1. palladium diffusion along the CSL heterointerface of Ir(111) and O-terminated low-quartz SiO₂(0001), 13:4 heterointerface supercell, azimuthal angle 13.9°, misfit strain of -0.4% and -0.4% accommodated in SiO₂: RPBE (remark: the same calculation in r2SCAN missed its lab check; an idealized interface) migration energy of the Pd–vacancy pair on Ir sites along [1̄01] 3.05 eV, migration energy of the Pd–vacancy pair on Ir sites along [12̄1] 3.05 eV, Pd interstitial(cy) migration barrier along [1̄01] 1.74 eV, Pd interstitial(cy) migration barrier along [12̄1] 1.74 eV